Relaxed structures from a DFT study of Ge on Ga's site at the threading edge (a-type) dislocation in GaN (P63mc)

They can include metastable forms and reference structures, such as a clean host or a free molecule. Learned potentials proposed many of the starting structures, and made any amorphous part.

The defect in the dipole's cell (Ga339GeN340, charge +1), relaxed in r2SCAN:
680
Lattice="27.1075 0 -0.0001 1.6682 27.6389 -0.0003 0 0 10.3674" pbc="T T T"
Ga 26.239 0.381 0
Ga 12.715 0.483 0
Ga 2.54 0.554 0
Ga 5.941 0.695 0
Ga 9.312 0.669 0
Ga 7.633 3.458 -0.001
Ga 13.75 17.234 -0.001
Ga 4.519 17.373 -0.001
Ga 10.703 17.377 -0.001
Ga 18.451 19.746 -0.001
Ga 26.874 19.936 0
Ga 15.438 19.961 0.001
Ga 2.875 20.085 -0.001
Ga 12.34 20.102 0
Ga 6.03 20.168 -0.001
Ga 9.194 20.174 -0.001
Ga 21.127 22.319 0.015
Ga 10.891 22.879 -0.001
Ga 16.009 25.346 0
Ga 26.278 25.283 0
Ga 2.575 25.458 0
Ga 12.621 25.533 0
Ga 5.945 25.589 0
Ga 9.28 25.619 0
Ga 21.165 19.193 0.131
N 18.025 8.427 1.946
N 21.159 8.382 1.945
N 24.297 8.431 1.945
N 14.93 8.564 1.945
N 27.402 8.573 1.944
N 3.317 8.797 1.935
N 11.913 8.777 1.938
N 6.133 9.196 1.886
N 9.096 9.176 1.889
N 19.626 11.177 1.937
N 22.693 11.175 1.937
N 16.587 11.309 1.939
N 25.738 11.306 1.938
N 1.625 11.536 1.937
N 13.597 11.53 1.938
N 4.56 11.83 1.921
N 10.667 11.818 1.923
N 7.617 11.943 1.917
N 21.158 13.923 1.926
N 18.146 14.038 1.93
N 24.176 14.025 1.929
N 15.176 14.288 1.938
N 27.148 14.281 1.936
N 3.019 14.525 1.934
N 12.202 14.523 1.935
N 6.071 14.661 1.931
N 9.158 14.66 1.932
N 19.679 16.729 1.915
N 22.641 16.71 1.913
N 16.752 17.039 1.936
N 25.568 17.018 1.934
N 1.455 17.244 1.939
N 13.76 17.255 1.94
N 4.513 17.385 1.94
N 7.613 17.435 1.94
N 10.71 17.391 1.94
N 21.169 19.531 1.924
N 23.907 19.748 1.927
N 18.414 19.778 1.93
N 26.893 19.948 1.939
N 15.422 19.975 1.941
N 2.882 20.088 1.944
N 12.334 20.108 1.945
N 6.031 20.167 1.946
N 9.193 20.175 1.947
N 16.135 0.243 1.967
N 19.481 0.176 1.964
N 22.823 0.188 1.965
N 26.228 0.34 1.963
N 12.727 0.446 1.967
N 2.534 0.517 1.965
N 9.318 0.643 1.971
N 5.941 0.67 1.97
N 17.84 2.917 1.961
N 21.153 2.888 1.96
N 24.479 2.942 1.96
N 14.502 3.028 1.963
N 0.747 3.082 1.961
N 11.098 3.232 1.968
N 4.167 3.271 1.967
N 7.635 3.444 1.982
N 19.528 5.624 1.955
N 22.787 5.631 1.954
N 16.264 5.697 1.957
N 26.066 5.714 1.956
N 12.964 5.846 1.962
N 2.285 5.876 1.96
N 5.702 6.149 1.972
N 9.561 6.12 1.974
N 21.12 22.387 2.006
N 17.557 22.542 1.964
N 24.727 22.503 1.963
N 14.187 22.748 1.959
N 28.117 22.699 1.957
N 4.328 22.833 1.956
N 7.613 22.893 1.956
N 10.89 22.865 1.957
N 19.51 25.086 1.988
N 22.768 25.059 1.987
N 26.261 25.245 1.965
N 16.027 25.312 1.967
N 2.568 25.425 1.962
N 12.628 25.508 1.965
N 5.942 25.563 1.962
N 9.282 25.596 1.964
Ga 19.49 2.035 2.591
Ga 16.149 2.109 2.59
Ga 22.825 2.051 2.589
Ga 26.198 2.182 2.592
Ga 12.759 2.297 2.594
Ga 2.495 2.359 2.594
Ga 5.926 2.531 2.598
Ga 9.334 2.507 2.598
Ga 21.159 4.736 2.589
Ga 17.878 4.766 2.59
Ga 24.445 4.787 2.589
Ga 0.661 4.919 2.59
Ga 14.578 4.876 2.59
Ga 4.055 5.11 2.595
Ga 11.203 5.076 2.595
Ga 7.642 5.313 2.634
Ga 16.43 7.538 2.592
Ga 19.577 7.467 2.591
Ga 22.743 7.473 2.59
Ga 25.899 7.553 2.591
Ga 1.901 7.699 2.592
Ga 13.331 7.677 2.593
Ga 4.911 7.911 2.592
Ga 10.318 7.889 2.593
Ga 21.159 10.214 2.59
Ga 18.068 10.262 2.591
Ga 24.254 10.265 2.59
Ga 15.02 10.405 2.59
Ga 27.309 10.412 2.59
Ga 3.196 10.638 2.586
Ga 12.03 10.622 2.587
Ga 6.113 10.985 2.585
Ga 9.114 10.971 2.586
Ga 19.623 12.997 2.587
Ga 22.694 12.994 2.587
Ga 16.59 13.141 2.588
Ga 25.734 13.136 2.587
Ga 1.608 13.377 2.586
Ga 13.613 13.375 2.586
Ga 4.58 13.641 2.588
Ga 10.644 13.632 2.588
Ga 7.614 13.742 2.588
Ga 21.155 15.723 2.582
Ga 24.19 15.839 2.582
Ga 18.13 15.855 2.582
Ga 15.185 16.13 2.586
Ga 27.139 16.12 2.586
Ga 3.024 16.35 2.589
Ga 12.196 16.351 2.589
Ga 6.075 16.478 2.589
Ga 9.151 16.478 2.59
Ga 19.719 18.534 2.568
Ga 22.602 18.508 2.566
Ga 16.845 18.877 2.589
Ga 25.474 18.851 2.589
Ga 1.379 19.075 2.589
Ga 13.834 19.089 2.59
Ga 4.478 19.213 2.589
Ga 10.744 19.219 2.589
Ga 7.613 19.261 2.589
Ga 23.132 21.441 2.593
Ga 19.158 21.486 2.59
Ga 26.51 21.743 2.583
Ga 15.785 21.777 2.583
Ga 2.714 21.909 2.586
Ga 12.497 21.933 2.587
Ga 5.987 21.996 2.587
Ga 9.24 22.004 2.588
Ge 21.134 24.181 2.583
Ga 24.619 24.318 2.599
Ga 17.658 24.361 2.598
Ga 28.025 24.523 2.59
Ga 14.27 24.58 2.59
Ga 4.288 24.666 2.589
Ga 7.617 24.729 2.59
Ga 10.93 24.702 2.59
Ga 19.467 26.994 2.596
Ga 22.818 26.966 2.596
Ga 26.233 27.087 2.593
Ga 16.052 27.161 2.593
Ga 2.536 27.26 2.592
Ga 5.933 27.408 2.592
Ga 9.29 27.445 2.593
Ga 12.65 27.356 2.593
Ga 7.608 8.46 2.717
N 21.158 4.747 4.547
N 17.882 4.776 4.548
N 24.443 4.805 4.546
N 0.654 4.941 4.548
N 16.438 7.532 4.537
N 19.579 7.466 4.538
N 22.741 7.473 4.537
N 25.89 7.551 4.535
N 1.88 7.689 4.53
N 13.35 7.663 4.532
N 4.874 7.884 4.521
N 10.353 7.861 4.523
N 7.607 8.16 4.509
N 18.063 10.25 4.532
N 21.159 10.206 4.531
N 24.258 10.254 4.531
N 15.013 10.385 4.531
N 27.316 10.394 4.53
N 3.205 10.618 4.526
N 12.021 10.6 4.528
N 6.128 10.942 4.503
N 9.098 10.925 4.505
N 19.615 12.981 4.524
N 22.701 12.98 4.523
N 16.572 13.118 4.526
N 25.751 13.114 4.525
N 1.624 13.357 4.528
N 13.597 13.352 4.529
N 4.595 13.618 4.521
N 10.629 13.608 4.522
N 7.614 13.721 4.517
N 21.155 15.699 4.51
N 18.107 15.824 4.514
N 24.211 15.81 4.513
N 15.175 16.11 4.53
N 27.148 16.102 4.528
N 3.033 16.334 4.53
N 12.187 16.333 4.531
N 6.079 16.466 4.529
N 9.147 16.465 4.529
N 22.636 18.446 4.478
N 19.68 18.468 4.481
N 25.456 18.84 4.528
N 16.859 18.862 4.53
N 1.369 19.066 4.536
N 13.843 19.077 4.537
N 4.475 19.209 4.537
N 10.747 19.213 4.538
N 7.613 19.259 4.538
N 2.702 21.923 4.549
N 12.508 21.943 4.55
N 5.984 22.008 4.547
N 9.244 22.015 4.548
N 21.137 24.189 4.499
N 19.49 2.042 4.555
N 16.148 2.131 4.554
N 22.827 2.074 4.552
N 26.197 2.213 4.552
N 12.758 2.325 4.559
N 2.495 2.391 4.557
N 9.332 2.529 4.568
N 5.928 2.554 4.568
N 14.584 4.892 4.55
N 4.049 5.136 4.558
N 11.208 5.1 4.56
N 7.64 5.324 4.593
N 19.214 21.521 4.564
N 23.067 21.491 4.564
N 15.812 21.792 4.555
N 26.482 21.762 4.554
N 17.674 24.404 4.558
N 24.603 24.364 4.557
N 14.274 24.606 4.555
N 28.019 24.554 4.553
N 4.287 24.691 4.553
N 7.618 24.75 4.553
N 10.932 24.722 4.554
N 19.457 26.996 4.56
N 22.828 26.969 4.559
N 26.233 27.119 4.556
N 16.05 27.19 4.559
N 2.536 27.294 4.555
N 5.935 27.435 4.558
N 12.648 27.382 4.56
N 9.29 27.469 4.559
Ga 19.48 0.203 5.188
Ga 22.845 0.239 5.185
Ga 16.112 0.293 5.186
Ga 26.241 0.383 5.184
Ga 12.713 0.485 5.185
Ga 2.54 0.554 5.184
Ga 5.941 0.695 5.184
Ga 9.312 0.669 5.184
Ga 17.838 2.943 5.181
Ga 21.156 2.915 5.181
Ga 24.487 2.976 5.18
Ga 0.751 3.117 5.181
Ga 14.495 3.062 5.181
Ga 4.169 3.308 5.181
Ga 11.092 3.268 5.181
Ga 7.633 3.458 5.183
Ga 19.53 5.638 5.179
Ga 22.787 5.645 5.178
Ga 16.268 5.708 5.177
Ga 26.065 5.73 5.176
Ga 2.28 5.89 5.171
Ga 12.967 5.859 5.173
Ga 9.555 6.147 5.17
Ga 5.704 6.18 5.169
Ga 18.025 8.421 5.181
Ga 21.159 8.378 5.18
Ga 24.297 8.426 5.18
Ga 14.932 8.549 5.181
Ga 27.4 8.56 5.18
Ga 3.309 8.777 5.179
Ga 11.92 8.755 5.18
Ga 6.164 9.139 5.157
Ga 9.062 9.118 5.16
Ga 19.621 11.161 5.181
Ga 22.698 11.16 5.181
Ga 16.574 11.287 5.181
Ga 25.75 11.286 5.18
Ga 1.637 11.513 5.178
Ga 13.585 11.505 5.178
Ga 4.58 11.802 5.174
Ga 10.645 11.788 5.175
Ga 7.617 11.918 5.172
Ga 21.158 13.896 5.18
Ga 18.127 14.006 5.18
Ga 24.193 13.996 5.18
Ga 15.157 14.262 5.178
Ga 27.167 14.256 5.178
Ga 3.038 14.502 5.179
Ga 12.183 14.499 5.18
Ga 6.078 14.644 5.179
Ga 9.15 14.643 5.179
Ga 19.658 16.667 5.179
Ga 22.66 16.651 5.178
Ga 16.74 17.013 5.18
Ga 25.579 16.994 5.179
Ga 1.465 17.224 5.182
Ga 13.75 17.233 5.183
Ga 4.519 17.373 5.183
Ga 7.613 17.425 5.182
Ga 10.703 17.377 5.183
Ga 18.45 19.741 5.19
Ga 23.866 19.716 5.19
Ga 26.876 19.936 5.185
Ga 15.437 19.96 5.186
Ga 2.876 20.085 5.184
Ga 12.339 20.102 5.184
Ga 6.03 20.168 5.183
Ga 9.194 20.174 5.183
Ga 21.128 22.292 5.203
Ga 24.725 22.525 5.195
Ga 17.559 22.561 5.195
Ga 28.115 22.72 5.184
Ga 14.188 22.764 5.185
Ga 4.328 22.851 5.183
Ga 7.614 22.908 5.182
Ga 10.89 22.879 5.183
Ga 19.409 25.148 5.185
Ga 22.87 25.121 5.184
Ga 15.999 25.349 5.189
Ga 26.287 25.285 5.189
Ga 2.578 25.459 5.185
Ga 12.619 25.534 5.185
Ga 5.945 25.589 5.183
Ga 9.28 25.619 5.184
Ga 21.164 19.171 5.32
N 26.231 0.343 7.147
N 2.535 0.518 7.148
N 17.839 2.918 7.145
N 21.153 2.889 7.144
N 24.481 2.946 7.144
N 14.5 3.032 7.147
N 0.748 3.083 7.145
N 19.528 5.625 7.138
N 22.787 5.632 7.138
N 16.264 5.697 7.141
N 26.067 5.715 7.14
N 12.963 5.848 7.146
N 2.285 5.876 7.144
N 18.025 8.427 7.129
N 21.159 8.382 7.129
N 24.297 8.431 7.129
N 14.93 8.564 7.129
N 27.403 8.573 7.127
N 3.317 8.798 7.119
N 11.913 8.778 7.121
N 6.133 9.196 7.07
N 9.096 9.176 7.073
N 19.626 11.176 7.121
N 22.693 11.174 7.12
N 16.586 11.308 7.122
N 25.739 11.305 7.121
N 1.625 11.536 7.12
N 13.597 11.53 7.122
N 4.56 11.831 7.105
N 10.667 11.818 7.107
N 7.617 11.943 7.101
N 21.158 13.92 7.109
N 18.144 14.035 7.114
N 24.177 14.022 7.113
N 15.176 14.288 7.121
N 27.148 14.281 7.12
N 3.02 14.525 7.117
N 12.201 14.524 7.118
N 6.071 14.661 7.115
N 9.158 14.66 7.116
N 19.676 16.72 7.098
N 22.644 16.701 7.096
N 16.753 17.04 7.12
N 25.567 17.02 7.119
N 1.455 17.245 7.123
N 13.76 17.256 7.124
N 4.513 17.386 7.123
N 7.613 17.434 7.124
N 10.71 17.391 7.124
N 21.168 19.49 7.109
N 18.42 19.779 7.118
N 23.899 19.754 7.116
N 26.891 19.95 7.123
N 15.423 19.977 7.125
N 2.881 20.088 7.128
N 12.334 20.108 7.129
N 6.031 20.167 7.13
N 9.193 20.174 7.13
N 14.189 22.747 7.144
N 28.115 22.698 7.142
N 4.327 22.833 7.14
N 7.613 22.893 7.14
N 10.89 22.865 7.141
N 19.445 25.11 7.146
N 22.837 25.084 7.145
N 2.57 25.424 7.146
N 12.627 25.507 7.149
N 5.942 25.563 7.146
N 9.281 25.596 7.148
N 19.481 0.172 7.152
N 22.833 0.202 7.15
N 16.126 0.256 7.152
N 12.724 0.449 7.151
N 9.317 0.644 7.155
N 5.941 0.67 7.154
N 11.097 3.233 7.152
N 4.168 3.271 7.151
N 7.635 3.445 7.165
N 5.703 6.149 7.156
N 9.56 6.12 7.157
N 21.131 22.324 7.157
N 17.566 22.541 7.156
N 24.718 22.503 7.155
N 26.271 25.246 7.151
N 16.017 25.313 7.153
Ga 19.49 2.03 7.774
Ga 16.147 2.112 7.775
Ga 22.827 2.055 7.774
Ga 26.199 2.184 7.775
Ga 12.759 2.299 7.778
Ga 2.495 2.359 7.778
Ga 5.926 2.531 7.781
Ga 9.334 2.507 7.781
Ga 21.158 4.736 7.773
Ga 17.878 4.765 7.773
Ga 24.446 4.79 7.773
Ga 0.662 4.92 7.774
Ga 14.577 4.878 7.774
Ga 4.055 5.111 7.778
Ga 11.203 5.077 7.779
Ga 7.642 5.313 7.818
Ga 16.43 7.539 7.775
Ga 19.577 7.467 7.774
Ga 22.743 7.473 7.774
Ga 25.899 7.554 7.774
Ga 1.901 7.699 7.775
Ga 13.331 7.677 7.776
Ga 4.911 7.911 7.775
Ga 10.318 7.89 7.777
Ga 21.159 10.214 7.774
Ga 18.068 10.262 7.775
Ga 24.254 10.265 7.774
Ga 15.02 10.405 7.774
Ga 27.31 10.412 7.773
Ga 3.197 10.638 7.77
Ga 12.029 10.622 7.771
Ga 6.113 10.985 7.769
Ga 9.114 10.971 7.77
Ga 19.622 12.995 7.771
Ga 22.694 12.993 7.771
Ga 16.589 13.14 7.771
Ga 25.735 13.134 7.771
Ga 1.608 13.378 7.769
Ga 13.613 13.375 7.77
Ga 4.58 13.641 7.772
Ga 10.644 13.632 7.772
Ga 7.614 13.742 7.771
Ga 21.156 15.72 7.765
Ga 24.193 15.835 7.766
Ga 18.127 15.851 7.767
Ga 15.185 16.131 7.77
Ga 27.139 16.121 7.769
Ga 3.024 16.35 7.772
Ga 12.196 16.351 7.773
Ga 6.075 16.478 7.773
Ga 9.151 16.478 7.773
Ga 19.712 18.522 7.756
Ga 22.608 18.498 7.754
Ga 16.848 18.881 7.772
Ga 25.468 18.857 7.771
Ga 1.377 19.076 7.773
Ga 13.836 19.09 7.774
Ga 4.477 19.213 7.772
Ga 10.744 19.219 7.773
Ga 7.613 19.261 7.773
Ga 19.214 21.492 7.756
Ga 23.065 21.454 7.756
Ga 26.498 21.746 7.765
Ga 15.797 21.779 7.766
Ga 2.711 21.909 7.769
Ga 12.499 21.933 7.77
Ga 5.986 21.996 7.771
Ga 9.241 22.004 7.772
Ga 21.137 24.183 7.754
Ga 24.604 24.333 7.771
Ga 17.674 24.375 7.771
Ga 28.025 24.524 7.774
Ga 14.27 24.581 7.774
Ga 4.288 24.666 7.773
Ga 7.617 24.729 7.774
Ga 10.93 24.701 7.774
Ga 19.457 26.979 7.771
Ga 22.829 26.951 7.771
Ga 26.235 27.089 7.775
Ga 16.05 27.162 7.775
Ga 2.537 27.261 7.776
Ga 5.933 27.408 7.776
Ga 9.29 27.446 7.776
Ga 12.649 27.356 7.776
Ga 7.608 8.46 7.901
N 19.49 2.042 9.738
N 16.149 2.128 9.74
N 22.826 2.072 9.738
N 26.197 2.212 9.736
N 12.759 2.325 9.743
N 2.494 2.391 9.741
N 21.158 4.747 9.731
N 17.882 4.775 9.732
N 24.442 4.804 9.731
N 0.654 4.941 9.732
N 14.585 4.891 9.734
N 4.049 5.136 9.742
N 11.208 5.099 9.744
N 16.438 7.532 9.72
N 19.579 7.466 9.722
N 22.741 7.473 9.721
N 25.89 7.551 9.719
N 1.88 7.688 9.714
N 13.35 7.663 9.716
N 4.874 7.884 9.704
N 10.353 7.861 9.707
N 7.607 8.16 9.693
N 18.063 10.25 9.715
N 21.159 10.206 9.715
N 24.258 10.254 9.715
N 15.013 10.385 9.715
N 27.316 10.394 9.714
N 3.205 10.618 9.71
N 12.021 10.6 9.712
N 6.128 10.942 9.687
N 9.098 10.925 9.689
N 19.615 12.981 9.707
N 22.701 12.98 9.707
N 16.573 13.118 9.71
N 25.751 13.115 9.709
N 1.623 13.357 9.712
N 13.597 13.352 9.713
N 4.595 13.618 9.704
N 10.629 13.608 9.706
N 7.614 13.721 9.701
N 21.155 15.699 9.694
N 18.108 15.825 9.699
N 24.21 15.811 9.698
N 15.176 16.11 9.714
N 27.147 16.102 9.712
N 3.033 16.334 9.713
N 12.187 16.333 9.714
N 6.079 16.466 9.712
N 9.147 16.465 9.713
N 22.634 18.447 9.668
N 19.682 18.469 9.671
N 25.455 18.841 9.711
N 16.86 18.863 9.713
N 1.368 19.066 9.72
N 13.843 19.077 9.721
N 4.475 19.209 9.721
N 10.747 19.213 9.722
N 7.613 19.259 9.721
N 15.814 21.792 9.739
N 26.479 21.762 9.738
N 2.701 21.923 9.733
N 12.509 21.943 9.734
N 5.984 22.008 9.731
N 9.244 22.015 9.731
N 21.136 24.187 9.738
N 17.687 24.406 9.749
N 24.589 24.367 9.748
N 14.277 24.606 9.741
N 28.016 24.554 9.739
N 4.286 24.691 9.737
N 7.618 24.75 9.737
N 10.933 24.722 9.738
N 19.459 26.987 9.748
N 22.826 26.961 9.747
N 26.232 27.118 9.74
N 16.052 27.189 9.743
N 2.535 27.294 9.739
N 5.935 27.435 9.742
N 12.649 27.381 9.744
N 9.29 27.469 9.743
N 9.332 2.529 9.752
N 5.927 2.554 9.752
N 7.64 5.324 9.777
N 19.228 21.522 9.75
N 23.05 21.492 9.75
Ga 6.164 9.139 10.341
Ga 9.062 9.118 10.343
Ga 19.449 25.128 10.346
Ga 22.832 25.102 10.346
Ga 19.48 0.201 10.362
Ga 22.84 0.232 10.363
Ga 16.117 0.286 10.364
Ga 17.838 2.943 10.364
Ga 21.155 2.914 10.364
Ga 24.486 2.974 10.363
Ga 0.751 3.116 10.364
Ga 14.496 3.06 10.364
Ga 4.169 3.307 10.364
Ga 11.093 3.267 10.364
Ga 19.53 5.637 10.362
Ga 22.787 5.645 10.362
Ga 16.268 5.708 10.361
Ga 26.064 5.729 10.36
Ga 2.28 5.89 10.355
Ga 12.968 5.859 10.356
Ga 9.555 6.146 10.354
Ga 5.704 6.18 10.353
Ga 18.025 8.42 10.364
Ga 21.159 8.378 10.364
Ga 24.297 8.425 10.364
Ga 14.932 8.549 10.365
Ga 27.4 8.56 10.364
Ga 3.309 8.777 10.362
Ga 11.92 8.755 10.364
Ga 19.621 11.161 10.365
Ga 22.698 11.16 10.364
Ga 16.575 11.288 10.365
Ga 25.75 11.286 10.364
Ga 1.636 11.513 10.361
Ga 13.585 11.506 10.362
Ga 4.58 11.802 10.358
Ga 10.645 11.788 10.358
Ga 7.617 11.918 10.356
Ga 21.158 13.896 10.363
Ga 18.128 14.007 10.364
Ga 24.193 13.996 10.364
Ga 15.158 14.262 10.362
Ga 27.166 14.257 10.361
Ga 3.038 14.502 10.363
Ga 12.183 14.499 10.363
Ga 6.078 14.644 10.362
Ga 9.15 14.643 10.363
Ga 19.66 16.669 10.363
Ga 22.658 16.653 10.362
Ga 16.741 17.014 10.362
Ga 25.578 16.996 10.362
Ga 1.465 17.224 10.366
Ga 7.613 17.425 10.366
Ga 23.864 19.721 10.365
Ga 24.717 22.525 10.363
Ga 17.565 22.561 10.364
Ga 28.113 22.719 10.365
Ga 14.19 22.764 10.366
Ga 4.327 22.851 10.366
Ga 7.614 22.908 10.366
